{"compound": "Ag3In3SnSb", "space_group": "Pmm2, orthorhombic", "system": "uniaxially strained by +2.4% along [010]", "method": "DFT-PBEsol", "volume per atom [A^3/atom]": 23}